Simulation summary

YRh2Zn2 intermetallic (P4/mbm), (100) surface plane, 14.4 Å thick film / HSE / calculated bandgap energy: 0.00 eV
SrRhZnIn intermetallic (R3m), Pt_Rh defect, 1 out of 8 / SevenNet-0 (machine-learned potential) / energy of substitution: -0.82 eV
YSc3In2N6 (P-3m1), Sn substituting for In, 1 in 8 / r²SCAN / energy of substitution: 0.84 eV
LaAuSTe (R-3m) / rVV10 / density of states N(E) averaged over approximately E_F ± 0.2 eV: 0.030 states/eV per atom
scandium hafnium tantalum oxide (ScHfTaO6) (P4_2nm), v_Hf⁰ defect, pure-element reservoirs, 36-atom supercell / GGA-PBEsol / E_form: 16.93 eV
rhombohedral Bi (R-3m) / GGA-PBEsol (remark: doubtful) / density of states N(E) averaged over approximately E_F ± 0.4 eV: 0.251 states/eV per atom
Hf2TiO6 (P42/mnm), (001) surface, 14.0 Å film / HLE17 / E_vac − E_VBM: 5.98 eV
PtSSe (Pm) / rev-vdW-DF2 (remark: doubtful: it includes the strain energy of another functional's geometry) / ΔE_f: -0.41 eV atom⁻¹